{"compound": "an O vacancy near the interface of amorphous Al2O3 on monolayer WSe2", "system": "4.1 Å into the amorphous Al2O3 from interface 1, at a site bonded to 4 Al", "method": "HSE06+D3(BJ)", "remark": "one site in one model; this method missed its lab check", "27Al isotropic hyperfine interaction at the main spin-bearing atom, charge state +1 [MHz]": 377.7}